clean a-HfO2, etch step *OH + *OH → *O + H2O(g) (H2O forming from OH and a neighbouring OH; once the site has reacted with 2 HF), 1.19 nm² cell
functional: ωB97M-V//r²SCAN+rVV10
remark: not checked against measurements; a better way to the gas may need less; one patch of a glass that a learned potential made
product desorption energy: 1.10 eV

CH2C(C)O(ads) → CH2(ads) + CCO(ads) on Ru(0001)
functional: rev-vdW-DF2
remark: not checked against measurements
reaction energy at infinite separation of the adsorbed species: -0.27 eV

ferroelectric orthorhombic ZrO2, Re at the Zr position
functional: DD-RSH-CAM
remark: spin-orbit coupling matters here, and is left out; less sure for a partly filled d or f shell
(-/3-) transition level above the valence band: 5.43 eV
(-/3-) transition level below the conduction band: 1.03 eV

amorphous SiO2 with 4.1 OH/nm², reaction O-H* + Ta(NMe2)5 → O-Ta(NMe2)4* + HNMe2 (Ta(NMe2)5 = pentakis(dimethylamido)tantalum) at a full inhibitor layer of acetic acid (bound by AcOH + OH* → C2H3O2* + H2O; 3.4 per nm²), 1.45 nm² cell, gas at 10 Pa
functional: transition-state theory on optB88-vdW//r²SCAN+rVV10
remark: not checked against measurements; one patch of a glass that a learned potential made; the slab has a lower form; with estimated vibrations
log10 of the net rate per site in s⁻¹ at 150 °C, for this reaction in the absence of competing ones: -11.7
log10 of the net rate per site in s⁻¹ at 250 °C, for this reaction in the absence of competing ones: -10.4
log10 of the net rate per site in s⁻¹ at 350 °C, for this reaction in the absence of competing ones: -9.5

BaSnO3 with the perovskite structure, (111) film at +2% biaxial strain, space group R-3m, pseudocubic axes a ≤ b ≤ c
functional: PBEsol on r²SCAN+rVV10 geometries
remark: not checked against measurements; functionals give different space groups
mean Born effective charge Z*_aa of O: -2.41 e
average Z*_bb(O): -2.41 e
average c-axis Born charge of oxygen: -2.41 e

Si(100)-(2×1), with one Cl on each dimer atom, one impact of a neutral 25 eV Ar atom, incident along the normal, on a line that passes 1.91 Å from Si 1.2 Å below the top and 0.14 Å from Si 2.5 Å below the top, slab at 0 K, at the moment of the greatest force on the projectile
functional: r²SCAN molecular dynamics
remark: one trajectory, not a mean
total force on the impinging particle: 26.2 eV/Å
projectile–nearest Si distance: 1.61 Å
projectile KE: 5.46 eV

amorphous indium gallium zinc oxide with an atomic ratio of In:Ga:Zn = 1:3:2, O atom (neighbours Ga at 1.87 Å (which has 4 O), Ga at 1.89 Å (4 O), Zn at 2.10 Å (4 O); 2.52 Å from the defect) at an O vacancy holding one H (charge -1; as H on metal; the missing O was bonded to 2 Ga and 1 Zn; nearest metals Zn at 1.2 Å, Ga at 1.8 Å, Ga at 2.2 Å, Zn at 3.1 Å and Zn at 3.6 Å)
functional: r²SCAN ΔSCF
remark: not checked against measurements; a learned potential made the glass; metals trap two of the electrons, and in HSE06 such forms are almost never as stable as charge +1; includes a lasting rearrangement of the glass; without the cell's charged background, about 0.2 eV higher per unit of positive charge
ΔE_B(O 1s) with respect to the pristine-film O average: 0.18 eV

amorphous In-Ga-Zn oxide (In:Ga:Zn = 10:1:1), In atom (bonded to 6 O at 2.10 to 2.26 Å), defect-free, quenched sample 2
functional: HSE06 on r²SCAN geometries
remark: such values missed their lab check, which had only other elements; a learned potential made the glass
C_Q (e²qQ/h) of ¹¹⁵In: -133 MHz